DFT results

compound, method, remark, dissociation energy D_0 [eV]
removal of a neutral SiH3O fragment from TiCl3(OSiH3)⁺ in vacuum to leave TiCl3⁺, ωB97M-V//ωB97X-D3(BJ), not checked against measurements; the ion is at best metastable, 2.84
gas-phase dissociation SiH(vinyl)⁺ → Si(vinyl)⁺ + H, ωB97M-V//ωB97X-D3(BJ), not checked against measurements, 1.58
gas-phase dissociation ZnCl2(PMe3)⁻ → ZnCl(PMe3)⁻ (as loosely held pieces) + Cl, ωB97M-V//ωB97X-D3(BJ), not checked against measurements, 3.39
the gas-phase dissociation Ir(PH3)⁺ → Ir + PH3⁺, ωB97M-V//ωB97X-D3(BJ), "not checked against measurements; includes a large, rough spin-orbit shift", 4.54
InClBr⁺ → Cl⁺ + InBr in the gas phase, ωB97M-V//ωB97X-D3(BJ), not checked against measurements, 6.98
TiHF2⁺ → H⁺ + TiF2 in the gas phase, ωB97M-V//ωB97X-D3(BJ), not checked against measurements, 7.19
gas-phase dissociation BMe3(PH3)⁺ → BMe3 + PH3⁺, ωB97M-V//ωB97X-D3(BJ), not checked against measurements, 1.11
gas-phase dissociation SbH2(SiMe3)⁻ → SbH2 + SiMe3⁻, ωB97M-V//ωB97X-D3(BJ), not checked against measurements; the ion is at best metastable, 1.22